First-principles data

The tin–hydrogen complex (Sn_Ga–H_i) in hexagonal GaN (total magnetization (μB): 0 for q = +2, 1 for q = +1, metastable minimum for q = +2) was studied in HISS (remark: one charge is never the lowest (negative U); the pair isn't bound at some charges; one vibration describes it poorly; from an extrapolated curve; such values missed their lab check), where its S_HR in charge state +1, from the geometry of charge state +2 equals 35. Within HISS, amorphous indium gallium zinc oxide (In:Ga:Zn = 1:2:1 in atomic ratio) with interstitial chlorine (relative to ½Cl2 with E_F at the conduction band minimum, for a site whose q = -1 configuration is chloride, Cl bridging two In atoms at 2.56 and 2.68 Å) (remark: a learned potential made the glass; not checked against measurements; one site in one model) is found to have a defect formation energy, q = -1 of -1.71 eV. Within binary-encounter-Bethe (BEB) theory on G0W0 levels//ωB97X-D3(BJ), gaseous MoOBr2 (name: dibromooxomolybdenum) (remark: not checked against measurements) is found to have an electron collisional ionisation rate coefficient in a Maxwellian plasma with kT_e = 2 eV of 4.2e-16 m³/s, an electron collisional ionisation rate coefficient in a Maxwellian plasma with kT_e = 3 eV of 3.6e-15 m³/s, an electron collisional ionisation rate coefficient in a Maxwellian plasma with kT_e = 5 eV of 2.3e-14 m³/s and an electron collisional ionisation rate coefficient in a Maxwellian plasma with kT_e = 10 eV of 1.1e-13 m³/s. Within ωB97M-V/SMD//B3LYP-D4, the first transition state in the aqueous cleavage of the Si-O bond of Si(CH2CH2CF3)(OH)2-OSiH3 (a cluster model of a low-k film or a silane's monolayer) by water (3 further explicit waters, in pure water, associative path; at this point: Si-O forms and 2 H transfers) is found to have a Wiberg bond order (WBO) of the silicon–oxygen bond to the leaving group of 0.55, an IAO charge on the central Si atom of 1.77 e, an IAO charge q(O) of the leaving atom of -1.04 e and a Wiberg bond index of the forming Si–O bond of 0.49. Within G0W0@ωB97X-D3(BJ)//ωB97X-D3(BJ), gaseous Ni(OH)(acac) (name: (acetylacetonato)(hydroxo)nickel) (remark: not checked against measurements) is found to have a vertical ionization energy from occupied level 19 (counted from the HOMO, degenerate levels as one) of 13.4 eV, a vertical ionization energy from occupied level 20 (counted from the HOMO, degenerate levels as one) of 14.0 eV, a vertical ionization energy from occupied level 21 (counted from the HOMO, degenerate levels as one) of 14.1 eV, a vertical ionization energy from occupied level 22 (counted from the HOMO, degenerate levels as one) of 14.2 eV, a vertical ionization energy from occupied level 23 (counted from the HOMO, degenerate levels as one) of 14.5 eV and a vertical ionization energy from occupied level 24 (counted from the HOMO, degenerate levels as one) of 14.5 eV. Random substitution of silicon by sulfur in NiSi [No. 62] (c = 3.1/100 per lattice site, or 6% relative to Si sites only) was studied in PBEsol, where its RMS atomic displacement from lattice sites equals 0.04 angstrom and its largest principal strain against the equal-volume perfect lattice in any cell, good to 2 points equals 1.6 %. Within r2SCAN, an O atom (bonded to 3 Ga at 1.85 to 2.05 Å) in a-Ga2O3 (non-defective cell, melt-quench realization 8) (remark: such values missed their lab check; a learned potential made the glass) is found to have a nuclear quadrupole coupling constant C_Q of ¹⁷O of 6.12 MHz and a η (EFG) of 0.69. Within HSE06 ΔSCF on r²SCAN+rVV10 geometries, a surface In atom (bonded to 3 O, and to N of the adsorbate; 1.0 Å below the adsorbate-free surface's top heavy atom) beside the adsorbed product of the step Hf(NMe2)3* → Hf(NMe2)2* + NMe2* (earlier: Hf(NMe2)4 dissociates at its bond to NMe2) on bare amorphous InGaZnO4 substrate (surface coverage 0.86 nm⁻²) (remark: its lab check passed, but had no case like this; one small patch, and a learned potential made the glass; its calibration, in a metal, may not carry over; the product may have lower forms) is found to have an In 3d5/2 BE (vs. E_vac of the adsorbate-free surface, one-point calibration to experiment) of 450.41 eV. the Cl dopant at the O site of amorphous Ga-Zn-O with cation ratio Ga:Zn = 1:1 was studied in HSE06 (remark: a learned potential made the glass; not checked against measurements), where its standard deviation across sites of the reaction energy ΔE for V_O (q = 0) + ½Cl2 → filled vacancy (q = +1) at E_F = E_CBM equals 0.45 eV and its standard deviation across sites of the reaction energy ΔE for V_O (q = +2) + ½Cl2 → filled vacancy (q = +1) at E_F = E_CBM equals 0.50 eV. a shorted capacitor of polar (Pca21) HfO2 (001) between Ti-ended TiN(111) electrodes (8 cation planes thick, rock-salt TiN strained to fit the film, abrupt single-domain model, polarization counted from cubic fluorite, with 1 O removed for each outermost cation at its top interface, polarized toward the top interface) was studied in PBEsol on r²SCAN+rVV10 geometries (remark: not checked against measurements; an energy is sensitive to spin; includes any change in the interface's reconstruction), where its uncorrected oxygen removal energy at the stoichiometric interface with respect to O2 at 0 K equals 5.28 eV per O removed. an extra Ag atom in amorphous AlN (charge 0, mean over cells' lowest sites) was studied in r2SCAN (remark: not checked against measurements; a learned potential made the glass; the glass settled further in some cells; charge or spin leaves the guest in some cells), where its E_sol vs. bulk Ag equals 2.45 eV and its incorporation energy relative to an isolated Ag atom equals -0.42 eV. the reaction WCl6* + Si* → WCl5* + SiCl* on Si-terminated tetragonal WSi2(112) precovered with 14.5 Si per nm² (1.24 nm² cell) was studied in optB88-vdW//rev-vdW-DF2 (remark: this method puts whole depositions too far uphill; the layer rearranges into a lower form than its reference; an adsorbed state may be short-lived; the surface itself rearranges; the search may have missed a lower arrangement of the layer), where its reaction energy with each species adsorbed separately equals -1.40 eV. wurtzite Zn0.67Mg0.33O with Si on 4.17% of the cation sites and compensating vacancies on 4.17% of the cation sites (stress-free, one quasi-random Zn28Mg16Si2O48 cell) was studied in HSE06 (remark: not checked against measurements), where its lattice constant a equals 3.251 angstrom and its lattice parameter c equals 5.158 angstrom. Within r²SCAN+rVV10//rev-vdW-DF2, the reaction AlH3(N(CH3)3)* → AlH2(N(CH3)3)* + H* on Al/Ni-terminated NiAl(110) precovered with 2.1 PF3 per nm² (0.94 nm² cell) (remark: the same calculation in rev-vdW-DF2 missed its lab check on clean surfaces' barriers) is found to have an energy barrier for the surface reaction from the adsorbed initial state of 0.01 eV, an apparent activation barrier, referenced to the gas-phase reactant of -2.48 eV and an E_TS(covered) − E_TS(clean), both relative to the gas phase of -0.22 eV. Within LDA, a bilayer of GaSe-type GaInTe2 (Te-In-Ga-Te from the bottom) on GaSe-type GaInTe2 (Te-Ga-In-Te from the bottom) in AbbA BccB stacking (sites lettered from the bottom, anions in capitals) (remark: not checked against measurements) is found to have a distance from the top atomic plane of the lower layer to the bottom atomic plane of the upper layer of 3.145 angstrom, a potential step ΔV (upper minus lower vacuum) of -43.3 mV, an interlayer shear mode frequency in the rigid-layer approximation of 13.6 cm-1, an interlayer breathing mode frequency in the rigid-layer approximation of 22.5 cm-1 and an interlayer electrostatic potential difference (top minus bottom, averaged over each layer's atoms) of -46.7 mV. A vacancy of P next to interstitial H in zinc-blende GaP [F-43m] (charge 0) was studied in r2SCAN (remark: such values missed their lab check, which had only other elements; one k-point can split like atoms by about 0.3 eV), where its initial-state Ga 2p BE shift vs. pristine bulk (one atom, 2.0 Å from defect center) equals 0.41 eV, its initial-state Ga 2p BE shift vs. pristine bulk (one atom, 2.1 Å from defect center) equals 0.66 eV, its initial-state Ga 2p BE shift vs. the perfect crystal (avg. of 2 atoms, 2.5 Å from defect center) equals 0.33 eV, its phosphorus 2p initial-state chemical shift in binding energy, referenced to the perfect lattice and averaged over the 2 atoms in the lower-valued of 2 distinct sets lying 3.5 Å from the centre of the defect equals 0.00 eV, its mean P 2p BE shift vs. defect-free bulk in the initial-state approximation (2 atoms 3.5 Å from the defect centre, higher-valued of 2 groups at this distance) equals 0.08 eV and its initial-state P 2p BE shift vs. the perfect crystal (avg. of 2 atoms, 3.6 Å from defect center) equals 0.08 eV.